DFT results

Q: What does HSE06 on r2SCAN geometries give for an O atom (bonded to 2 In and 2 Ga; 3.41 Å from the defect) at an O vacancy (charge 0; the missing O was bonded to 3 In and 1 Zn; nearest metals In at 1.5 Å, In at 2.0 Å, In at 2.4 Å, Zn at 2.5 Å and Zn at 3.1 Å) in amorphous InGaZnO4 (remark: such values missed their lab check; a learned potential made the glass)?
A: The C_Q (e²qQ/h) of ¹⁷O is 2.57 MHz.